First-principles data

LAK on r2SCAN geometries predicts that an H atom (neighbours Zn at 1.69 Å (which has 3 O), In at 2.10 Å (4 O); nearest O at 2.75 and 2.83 Å) at an O vacancy holding one H (charge 0; as H on metal; the missing O was bonded to 2 In, 1 Ga and 1 Zn; nearest metals Zn at 2.1 Å, In at 2.2 Å, In at 2.2 Å, Ga at 2.2 Å and Zn at 3.4 Å) in amorphous In-Ga-Zn-O (In:Ga:Zn = 2:1:3) (remark: a learned potential made the glass; this form is never the stable one in HSE06) has a spin-up minus spin-down s-electron count in the atomic PAW sphere of 0.031 electrons.

HSE06 on r2SCAN geometries gives a Ga atom (neighbours O at 1.87, 1.94, 2.02 and 2.04 Å; H at 1.68 Å; nearest metal Ga at 3.02 Å; 1.68 Å from the defect) at an O vacancy holding one H (charge 0; as H on metal; the missing O was bonded to 3 Ga; nearest metals Ga at 1.5 Å, Ga at 1.8 Å, Ga at 2.1 Å, Ga at 3.2 Å and Ga at 3.7 Å) in gallium zinc oxide (amorphous, 5 Ga per 1 Zn) (remark: a learned potential made the glass; this form is never the stable one in HSE06) a spin-up minus spin-down s-electron count in the atomic PAW sphere of 0.023 electrons, an α minus β p-electron population in the atom's PAW sphere of 0.035 electrons and a d-projected spin population within the atomic PAW sphere of 0.008 electrons.